Simulation summary

1. Si substituting for Ni at the Σ7 (321)[-111] symmetric tilt grain boundary in CsCl-type NiAl, 1.09 solute atoms per nm²: r2SCAN + Landauer transport (remark: this method missed its lab check on pure metals' clean boundaries; may not be converged) added area-specific resistance vs. the undoped boundary 0.133 fΩ m², area-normalized resistance 0.872 fΩ m², 1 − T̄ (T̄ = mean electron transmission probability) 47.6 %, ballistic Landauer conductance per unit area 0.5463 ×10¹⁵ S/m²